{"compound": "Si hop via Si1+–O–Si4+ at the (110) Si/SiO2 interface (model A, across 28, θ_Si–O–Si = 150°)", "method": "r2SCAN (VASP, on a learned potential's structure)", "formation energy E_f relative to the atom in bulk crystalline Si [eV]": 2.22, "ΔE of the hop [eV]": 2.20}
{"compound": "one Pb atom moving from O to O past Ge (in place of Si⁴⁺) at the interface between (001) silicon and SiO2 (model A, Si-O-Si angles of 134° and 125° around site 8)", "method": "HSE", "formation energy E_f relative to the atom in bulk crystalline Si [eV]": 1.61, "ΔE of the hop [eV]": -0.941, "migration energy [eV]": 0.214}
{"compound": "Ge migration along Si²⁺-O-Si⁴⁺ at the Si(111)/SiO2 interface under -5.0% strain (model A, across site 5, Si-O-Si angle 130°)", "method": "PET-MAD (a learned potential)", "formation energy E_f relative to the atom in bulk crystalline Si [eV]": 3.50, "ΔE of the hop [eV]": 0.659}
{"compound": "B hopping along Si⁰-Si³⁺-O at a rough Si(001)/SiO2 interface (entry 19: Si-Si 2.35 Å, Si-O-Si 140°)", "method": "HSE06 (VASP, on a learned potential's structure)", "formation energy E_f relative to the atom in bulk crystalline Si [eV]": 1.92, "migration energy [eV]": 2.25}
{"compound": "C migrating along the Si⁰–Si³⁺–O path at the Si(110)/SiO2 interface (model A, entry 8, Si–Si distance 2.34 Å, Si–O–Si angle 134°) under -5.0% strain", "method": "r2SCAN (VASP, relaxed, arrangements: 3)", "formation energy E_f relative to the atom in bulk crystalline Si [eV]": 0.388, "ΔE of the hop [eV]": 3.73}
{"compound": "Be migration via O-Si⁴⁺-O in amorphous SiO2 (model E, around site 141, Si-O-Si angles 164° and 120°)", "method": "PET-MAD (a learned potential)", "formation energy E_f relative to the atom in bulk crystalline Si [eV]": 1.69, "migration energy [eV]": 0.255}